Computed values

Calculations on Sc2V3O6 in Pnma with r2SCAN+U yield a largest atomic moment of 2.19 μB, a magnetisation of 0.00 T and a lead of parallel spins over the best other order of -217.9 meV per magnetic atom. Calculations on copper vanadium selenide (Cu3VSe4) in I-42m, #121 with the study of doping limits (r2SCAN, against HSE06's band edges) yield a n-type doping limit below the conduction-band bottom of -0.17 eV and a p-type doping limit above the valence-band top of 0.25 eV. Calculations on vanadium monosulfide (VS) in P1, #1 with r²SCAN yield a calculated band gap of 0.16 eV. Calculations on the CdF6Zn2(102) surface in P42/mnm, #136 with r²SCAN yield a surface energy of 0.60 J/m². Calculations on Al4Ir4NbPt2Sb2Ta5 in C2, #5 with r²SCAN yield a volume of 18.8 Å³ per atom. Calculations on the (110) surface of Bi3IrO6 in Ia-3 with r²SCAN (remark: perhaps lowered by a distortion) yield a surface energy of 0.24 J/m². Calculations on CsP2Si3 in C2/m, #12 with r2SCAN+rVV10 yield a magnetic moment of 0.00 μB per atom. With r²SCAN, we obtain for CsPt2Sn in P63/mmc, #194 a bulk modulus of 47 GPa.